{"formula": "Sc3In2N5", "sg": "I4/mmm", "case": "(110) surface, 6.8 Å film", "xc": "GGA-PBEsol", "mean distance to the nearest neighbour [Å]": 2.210, "distance between the film's outermost nuclei [Å]": 4.624, "shortest distance between two atoms [Å]": 2.164}
{"formula": "ordered Sc0.5Al0.5N (11-20) surface", "sg": "R3m, rhombohedral", "case": "4.8 Å slab", "xc": "LDA", "mean distance to the nearest neighbour [Å]": 1.881, "distance between the film's outermost nuclei [Å]": 3.380, "shortest distance between two atoms [Å]": 1.801}